compound	system	functional	remark	result
amorphous TiO2 with 4.1 OH per nm²	bis(cyclopentadienyl)dimethylhafnium adsorbed, 1.46 nm² cell	r²SCAN+rVV10	one patch of a glass that a learned potential made	change in surface dipole moment per simulation cell upon adsorption (positive when its positive end faces outward) 0.23 e Å; ZPE correction to E_ads 0.04 eV; ΔS_ads (harmonic, 250 °C, 1 bar) -196 J/(mol K)
bare Si0.5Ge0.5(100) slab whose surface dimers are buckled with p(2×2) periodicity	GeH4 adsorbed, 1.22 nm² of surface per supercell	r²SCAN+rVV10	one random arrangement of the alloy	change in surface dipole moment per simulation cell upon adsorption (positive when its positive end faces outward) 0.29 e Å; ZPE correction to E_ads 0.03 eV; ΔS_ads (harmonic, 250 °C, 1 bar) -126 J/(mol K)
bare Pt(111)	acetic acid adsorbed, 1.07 nm² cell	r²SCAN+rVV10	its electronic state is in doubt	change in surface dipole moment per simulation cell upon adsorption (positive when its positive end faces outward) 0.66 e Å; adsorption-induced work function change -1.12 eV; ZPE correction to E_ads -0.01 eV; ΔS_ads (harmonic, 250 °C, 1 bar) -157 J/(mol K)
bare Ru(0001) surface	dicarbonyl(cyclopentadienyl)(ethyl)ruthenium adsorbed, 1.01 nm² of surface per supercell	r²SCAN+rVV10	-	change in surface dipole moment per simulation cell upon adsorption (positive when its positive end faces outward) 0.64 e Å; adsorption-induced work function change -1.17 eV; ZPE correction to E_ads -0.05 eV; ΔS_ads (harmonic, 250 °C, 1 bar) -228 J/(mol K)